With r²SCAN, we obtain for Ag2HgSnSe2Te2 (space group C2) a VRH shear modulus G of 13.00 GPa, a modulus of elasticity (Hill average) of 35.35 GPa, a polycrystalline Poisson's ratio ν (Hill average) of 0.360, an isotropic aggregate VP of 3.055 km s⁻¹, a transverse wave speed cT in a polycrystalline solid of 1.429 km s⁻¹ and an elastic Debye temperature θD of 152.6 K.
With MACE-MPA-0 (machine-learned potential), we obtain for HgZn₂SSe₂ (space group Cmc2₁, orthorhombic) a VRH shear modulus G of 21.29 GPa, a modulus of elasticity (Hill average) of 56.46 GPa, a polycrystalline Poisson's ratio ν (Hill average) of 0.326, an isotropic aggregate VP of 3.751 km s⁻¹, a transverse wave speed cT in a polycrystalline solid of 1.907 km s⁻¹ and an elastic Debye temperature θD of 218.7 K.
Calculations on CuRu₅Nb₄ (space group C2/m, monoclinic) with PET-MAD-S 1.6 (machine-learned potential) yield a VRH shear modulus G of 75.87 GPa, a modulus of elasticity (Hill average) of 202.4 GPa, a polycrystalline Poisson's ratio ν (Hill average) of 0.334, an isotropic aggregate VP of 5.460 km s⁻¹, a transverse wave speed cT in a polycrystalline solid of 2.727 km s⁻¹ and an elastic Debye temperature θD of 366.8 K.
With PET-OMat-S+D3(BJ) (machine-learned potential), we obtain for In₂Sc₂SeS₅ (space group Cm, monoclinic) a VRH shear modulus G of 19.07 GPa, a modulus of elasticity (Hill average) of 49.10 GPa and a polycrystalline Poisson's ratio ν (Hill average) of 0.287.
Calculations on Hf3Si5Ge (space group C2) (on the lattice of Ti3Si5Ge) with PET-MAD-S 1.6 (machine-learned potential) yield a VRH shear modulus G of 122.0 GPa, a modulus of elasticity (Hill average) of 307.3 GPa, a polycrystalline Poisson's ratio ν (Hill average) of 0.259, an isotropic aggregate VP of 6.205 km s⁻¹, a transverse wave speed cT in a polycrystalline solid of 3.537 km s⁻¹ and an elastic Debye temperature θD of 483.8 K.
With SevenNet-0+D3(BJ) (machine-learned potential), we obtain for Zn₅Cd₃S₆Te₂ (space group P3m1, trigonal) a VRH shear modulus G of 14.29 GPa, a modulus of elasticity (Hill average) of 39.79 GPa, a c11 of 84.51 GPa, a c12 of 53.95 GPa, a c13 of 44.88 GPa and a c33 of 99.02 GPa.
Calculations on Al4Ir3RhCo2 (space group Amm2) with MACE-MPA-0 (machine-learned potential) yield a VRH shear modulus G of 102.2 GPa, a modulus of elasticity (Hill average) of 263.4 GPa, a polycrystalline Poisson's ratio ν (Hill average) of 0.289, an isotropic aggregate VP of 5.451 km s⁻¹, a transverse wave speed cT in a polycrystalline solid of 2.969 km s⁻¹ and an elastic Debye temperature θD of 419.6 K.
Calculations on YTiTaO6 (space group P-31c) with GGA-PBEsol yield a VRH shear modulus G of 75.83 GPa, a modulus of elasticity (Hill average) of 197.3 GPa, a c11 of 320.8 GPa, a c12 of 150.0 GPa and a c13 of 108.8 GPa.
With PET-OMat-S (machine-learned potential), we obtain for Rh₈Fe₂TaZrMg₄ (space group I4/mmm, tetragonal) a VRH shear modulus G of 71.50 GPa, a modulus of elasticity (Hill average) of 186.8 GPa, a c11 of 233.4 GPa, a c12 of 121.5 GPa, a c13 of 124.9 GPa and a c33 of 237.6 GPa.
With GGA-PBEsol, we obtain for Na₆O₂ClBr (space group Cmmm, orthorhombic) a VRH shear modulus G of 23.15 GPa, a modulus of elasticity (Hill average) of 56.78 GPa, a polycrystalline Poisson's ratio ν (Hill average) of 0.227, an isotropic aggregate VP of 5.044 km s⁻¹ and a transverse wave speed cT in a polycrystalline solid of 2.999 km s⁻¹.
Calculations on NbTaAgSb₃ (space group I2₁2₁2₁, orthorhombic) with PET-OMat-S (machine-learned potential) yield a VRH shear modulus G of 53.70 GPa, a modulus of elasticity (Hill average) of 138.8 GPa, a polycrystalline Poisson's ratio ν (Hill average) of 0.293, an isotropic aggregate VP of 4.345 km s⁻¹, a transverse wave speed cT in a polycrystalline solid of 2.352 km s⁻¹ and an elastic Debye temperature θD of 281.9 K.
With MACE-MPA-0 (machine-learned potential), we obtain for Mg5Pd4Co (space group P4/mmm) a VRH shear modulus G of 36.49 GPa, a modulus of elasticity (Hill average) of 96.09 GPa, a c11 of 111.4 GPa, a c12 of 77.20 GPa, a c13 of 74.40 GPa and a c33 of 111.5 GPa.